{"formula": "Ca2Mg3Pt2In", "sg": "Cm", "xc": "DFT (r2SCAN)", "mean Bader basin volume (Ca) [Å³]": 15.2, "mean Bader basin volume (Mg) [Å³]": 11.1, "mean Bader basin volume (Pt) [Å³]": 42.8, "mean Bader basin volume (In) [Å³]": 31.3}
{"formula": "Pd2TaIn", "sg": "P4/mmm", "xc": "DFT (r2SCAN)", "electrons per atom (filled shells, Pd 4d)": 9.2, "band centre from the Fermi level (filled shells, Pd 4d) [eV]": -3.76, "electrons per atom (filled shells, Ta 5d)": 3.9, "band centre from the Fermi level (filled shells, Ta 5d) [eV]": -2.45, "electrons per atom (filled shells, In 5s)": 1.0, "band centre from the Fermi level (filled shells, In 5s) [eV]": -6.69}
{"formula": "ZnAg4F6", "sg": "P4/mnc", "xc": "DFT (r2SCAN)", "mean Bader basin volume (Ag) [Å³]": 17.6, "mean Bader basin volume (Zn) [Å³]": 7.9, "mean Bader basin volume (F) [Å³]": 12.3}
{"formula": "Cu2Bi2YO4S2", "sg": "I4/mmm", "xc": "r²SCAN+rVV10", "bulk modulus [GPa]": 83}
{"formula": "C32H20Cu2Mo4N4O17", "sg": "P-1", "xc": "r²SCAN+rVV10", "energy of formation [eV/atom]": -0.54}
{"formula": "MnVAs2", "sg": "P-3m1", "xc": "DFT (r2SCAN)", "states at the Fermi level [per eV per atom]": 0.36}
{"formula": "VMoCo6", "sg": "P4/mmm", "xc": "DFT (r2SCAN)", "states at the Fermi level per eV per atom of its element (V 3d)": 0.14, "states at the Fermi level per eV per atom of its element (Mo 4d)": 0.14, "states at the Fermi level per eV per atom of its element (Co 3d)": 0.44}
{"formula": "SnAu2BaGe", "sg": "P4/nmm", "xc": "DFT (r2SCAN)", "bulk modulus [GPa]": 70}
{"formula": "PuBi6O12", "sg": "R-3", "xc": "r²SCAN with spin–orbit coupling", "r2SCAN gap with the coupling [eV]": 0.99}
{"formula": "Zn3PtIr2Zr3", "sg": "P-62m", "xc": "DFT (r2SCAN)", "volume [Å³/atom]": 17.1}
{"formula": "BiSrLiS3", "sg": "P21/m", "xc": "r²SCAN shifted to the HSE06 gap", "theoretical onset above band gap [eV]": 0.15, "onset of direct absorption at 10 per μm [eV]": 3.23, "direct absorption at 589 nm [per μm]": 0.00, "efficiency of an ideal solar cell 0.5 μm thick by direct absorption [%]": 8.3}
{"formula": "Ba4La2RuSbO12", "sg": "C2/m", "xc": "DFT (r2SCAN)", "mean electron mass [m_e]": 2.90}
{"formula": "Al4RhRu3", "sg": "I4/mmm", "xc": "DFT (r2SCAN)", "reflectance (450 nm) [%]": 39, "reflectance (550 nm) [%]": 32, "reflectance (633 nm) [%]": 33, "reflectance (650 nm) [%]": 37}
{"formula": "IrAl3", "sg": "P42/mnm", "xc": "DFT (r2SCAN)", "volume [Å³/atom]": 17.1}
{"formula": "C24H24O2S6", "sg": "P-1", "xc": "r²SCAN+rVV10", "nearest neighbours (C–H) [Å]": 1.08, "nearest neighbours (C–O) [Å]": 1.21, "nearest neighbours (C–C) [Å]": 1.38, "nearest neighbours (C–S) [Å]": 1.72}
{"formula": "CuCd2NpO6", "sg": "C2/m", "xc": "r²SCAN+U", "field gradient Vzz (Cu) [×10²¹ V/m²]": -11.3, "field gradient's asymmetry (Cu)": 0.02, "quadrupole coupling size (Cu) [MHz]": 59.9, "highest NQR line (Cu) [MHz]": 29.9, "field gradient Vzz (Cd) [×10²¹ V/m²]": -6.12, "field gradient's asymmetry (Cd)": 0.36}